HfTi2PtAu2Al3 (Amm2) by PBEsol => density of states within about 0.4 eV of the Fermi level 0.562 states/eV per atom